With RPBE, we obtain for Ge diffusion along the Σ7 (321)[-111] symmetric tilt grain boundary in fcc Au (remark: the same calculation in r2SCAN missed its lab check; may depend on the cell's width) a minimum activation energy over directions, referenced to bulk diffusion of 0.00 eV and a Q_gb − Q_v + E_seg (minimum over directions, E_seg < 0 for segregation) of -0.43 eV.

With r2SCAN, we obtain for Cu self-diffusion along the Σ17 (410)[001] symmetric tilt grain boundary in fcc Cu (remark: this method missed its lab check; may depend on the cell's width) a minimum activation energy over directions, referenced to bulk diffusion of -1.54 eV.